Calculated properties

grattarolaite (Fe3O3(PO4)) [R3m] by the RPA on a reaction (on r2SCAN's orbitals, with some energies from r2SCAN+U) (remark: from its rivals and with the correction of another form of a product) -> V_avg (RPA, vs. Li, lower cutoff 1.5 V) 2.22 V